DFT results

Compound & Symmetry & System & Theory & Result \\
\hline
BaAl2O(BO3)2 & No. 155 & O interstitial (O_i) & HSE06 & transition level ε(1+/0) measured from the VBM 0.98 eV; transition level ε(1+/0) measured down from the CBM 5.41 eV; transition level ε(0/1-) measured from the VBM 3.15 eV; transition level ε(0/1-) measured down from the CBM 3.24 eV; transition level ε(1-/2-) measured from the VBM 3.54 eV; transition level ε(1-/2-) measured down from the CBM 2.85 eV \\
SiSe2 & P21/c & P on Si's site, site 4e at 0.34 0.15 0.72 & HSE06 & transition level ε(1+/0) measured from the VBM 1.57 eV; transition level ε(1+/0) measured down from the CBM 1.52 eV; transition level ε(0/1-) measured from the VBM 1.94 eV; transition level ε(0/1-) measured down from the CBM 1.15 eV \\